Calculated properties

Within r2SCAN with HSE06 band edges, Zn on Sr's site in SrZn2As2 (space group P-3m1) (remark: further charges may be stable) is found to have a zero-phonon line for hole capture in charge state -2 of 0.99 eV, a relaxation energy for hole capture in charge state -2 of 0.19 eV, an average phonon energy for hole capture in charge state -2 of 16 meV, a lower-bound Huang-Rhys factor for capture of a hole by the defect with charge -2 of 11.8, a classical barrier for nonradiative hole capture in charge state -2 of 0.86 eV and an emission peak energy for radiative hole capture in charge state -2 of 0.80 eV.